DFT results

We ran r²SCAN on Heusler Co₂FeGe (space group Fm3̄m, #225) and found that its per-atom electron population of the occupied Co(3d) states is 7.9, its centroid of the occupied Co 3d PDOS (EF = 0) is -2.76 eV, its per-atom electron population of the occupied Fe(3d) states is 6.6, its centroid of the occupied Fe 3d PDOS (EF = 0) is -3.87 eV, its per-atom electron population of the occupied Ge(4s) states is 1.4 and its centroid of the occupied Ge 4s PDOS (EF = 0) is -10.49 eV.
We ran r²SCAN on Ni₂PdPt (space group Cmmm, #65) and found that its Re εr at 633 nm wavelength is -14 and its imaginary relative permittivity (2nk) at 633 nm is 21.